Calculated properties

| Crystal | Space group | Theory | Bare plasma frequency ωpl [eV] | vF,rms [×10⁵ m/s] | ρ0 × λ [×10⁻¹⁶ Ω m²] | Minimum plasma frequency [eV] | max. plasma freq. [eV] | Best-axis ρλ [×10⁻¹⁶ Ω m²] |
|---|---|---|---|---|---|---|---|---|
| Zn₆NiZr₂ | P-3m1, No. 164 | r2SCAN meta-GGA | 3.28 | 3.52 | 17.8 | 2.93 | 3.90 | 13.9 |
| ordered Mg₀.₅Zn₀.₅Al₇ | Amm2, No. 38 | r2SCAN meta-GGA | 8.91 | 11.5 | 7.63 | 8.52 | 9.46 | 7.10 |
| Mg3RhAu | Cmcm | r2SCAN meta-GGA | 5.74 | 7.81 | 12.1 | 4.49 | 6.29 | 9.74 |
| Mn₃ScSi₂ | P6/mmm, No. 191 | r2SCAN meta-GGA | 2.65 | 3.03 | 22.6 | 1.60 | 3.99 | 10.4 |
| AlZn₄Au₃Ca₂ | P-4m2, No. 115 | r2SCAN meta-GGA | 5.62 | 7.23 | 12.1 | 3.96 | 6.29 | 9.84 |
| Rh₂Ni₂Co₃ | C2/m, No. 12 | r2SCAN meta-GGA | 5.10 | 3.78 | 9.43 | 4.62 | 5.59 | 8.40 |
| YCa₂SrSe₄ | P2/m, No. 10 | r²SCAN+rVV10 | 3.33 | 6.64 | 29.9 | 3.12 | 3.57 | 26.9 |
| CaCuZn | Pnma | r2SCAN meta-GGA | 4.89 | 5.88 | 13.0 | 4.17 | 5.97 | 9.01 |
| MnSc₂GeC | P4/mmm, No. 123 | r2SCAN meta-GGA | 1.68 | 3.48 | 66.1 | 1.55 | 1.90 | 52.2 |
| PbHgNa₂ | Cmcm, No. 63 | r2SCAN meta-GGA | 2.16 | 4.73 | 55.4 | 1.07 | 2.63 | 39.7 |
| PtCo₅Ti₆ | Immm, No. 71 | r2SCAN meta-GGA | 3.32 | 2.92 | 14.1 | 3.16 | 3.52 | 12.7 |
| Pt₁₂ZrY₃ | P4/mmm, No. 123 | r2SCAN meta-GGA | 3.99 | 4.18 | 15.1 | 3.66 | 4.15 | 13.7 |
| AsTe3 | R-3m | r²SCAN+rVV10 | 10.40 | 15.1 | 6.98 | 10.10 | 10.97 | 6.39 |
| CaZr2H7 | I4mm | r2SCAN meta-GGA | 2.94 | 7.02 | 40.1 | 0.20 | 3.60 | 26.8 |
| Nb3WMo2 | Imma | r2SCAN meta-GGA | 7.62 | 8.26 | 7.29 | 7.03 | 8.13 | 6.48 |
| Nb6MoCo | I4/mmm | r2SCAN meta-GGA | 5.43 | 5.33 | 9.72 | 4.29 | 5.92 | 8.35 |